Calculated properties

- GaSb (F-43m), 30° Shockley partial, Burgers vector 1/6⟨112⟩, line along ⟨110⟩, glide plane (111), core structure: Ga core: glide set, with its core atoms paired along the line; Sb core: glide set, unreconstructed, dipole array with cores 21 Å apart: r2SCAN (remark: not checked against measurements; the cell has little or no gap, so it may not be converged) θ_min at the Sb core 86 °, θ_max at the Sb core 128 °